Simulation summary

According to r²SCAN, AuIn₃ (#12) (-2.25% isotropic strain within the (001) plane) (remark: doubtful) has an average Fermi velocity of 10.31 10⁵ m/s.